* AlSiCN (space group Pmn21): DFT-HSE06 theoretical VBM–CBM gap 4.00 eV
* Y2SiS (space group I4_1/amd): DFT-HSE06 theoretical VBM–CBM gap 0.00 eV
* La3B2N5 (space group P2_1/c): DD-r2SCANH with spin-orbit coupling theoretical VBM–CBM gap 2.29 eV
* Ca3Pb2Ga2SiO12 (space group I4_1/acd): DFT-HSE06 theoretical VBM–CBM gap 3.34 eV
* SnVO4 (space group I41md): DFT-HSE06 theoretical VBM–CBM gap 2.74 eV
* Be2Si2As3P (space group C2): HSE06 with spin-orbit coupling theoretical VBM–CBM gap 1.51 eV
* carbonyl sulfide (space group R3m): HSE06+D3 theoretical VBM–CBM gap 6.05 eV
* Sc2V3O8 (space group C2/m): DFT-HSE06 theoretical VBM–CBM gap 0.00 eV